First-principles data

Sn(NMe2)4 adsorbed on bare W(110), molecular adsorption, coverage 0.88 nm⁻² by r2SCAN+rVV10 (remark: at best metastable, as a reacted form is lower in r2SCAN+rVV10) -> E_def(surface) 0.48 eV, adsorbate contribution to the deformation energy 2.32 eV, adsorbate-surface interaction energy E_int at the adsorbed geometry -6.50 eV, non-local van der Waals contribution to the adsorption energy -1.36 eV
the gas-phase dissociative electron attachment e⁻ + TaCl4 → TaCl3⁻ + Cl by ωB97M-V//ωB97X-D3(BJ) (remark: not checked against measurements; a ground state's spin is unsure) -> reaction threshold energy from thermochemistry at 0 K 3.00 eV
the reaction SiCl2I2* → SiClI2* + Cl* on Si-terminated tetragonal WSi2(112) by RPBE//rev-vdW-DF2 (remark: further bonds break past the saddle) -> saddle-point energy with respect to the gaseous reactant 0.37 eV
Hf in P63/mmc, hexagonal, substitutional Nb solute on the Hf site at the (0001) deformation fault (I2) by RPBE on r2SCAN geometries (remark: not checked against measurements) -> ΔE_seg (site adjacent to the fault plane, nearest position, negative = segregation favored) -0.144 eV